First-principles data

We ran PET-OMat-S (machine-learned potential) on a Se-for-Br substitution (4-fold site) in CsLi2Br3 (space group P-4m2) (1 in every 24 substituted) and found that its energy of substitution is 2.6 eV.
We ran PET-OMat-S (machine-learned potential) on a Hf-for-Ca substitution in Ba2SrCa (space group Cm) (1 in every 9 substituted) and found that its energy of substitution is 2.6 eV.
When a Hf-for-Sc substitution in SrMgSc2Au4 (space group R-3m) (1 in every 8 substituted) is calculated with r2SCAN+SOC (remark: doubtful: it includes the strain energy of another functional's geometry), the energy of substitution is 0.8 eV.
We ran HSE06 on a P-for-C substitution (site 4 of 5) in Ti3VWC5 (space group R3m) (1 in every 20 substituted) and found that its energy of substitution is 0.6 eV.
We ran r2SCAN+rVV10 on Ti substituting for Cr in Ta2Cr (space group I4/mmm) (1 in 9) and found that its energy of substitution is 0.3 eV.
We ran PBEsol on Se substituting for Te in Sc4CuTe (space group P21/m) (1 in 4) and found that its energy of substitution is -0.6 eV.
We ran HSE06 on a Ru-for-Sr substitution (17-fold site) in monoclinic strontium orthosilicate (1 in every 8 substituted) and found that its energy of substitution is 7.2 eV.
We ran PBEsol on Na substituting for Ta in TaMoN (space group P4/nmm) (1 in 8) and found that its energy of substitution is 2.1 eV.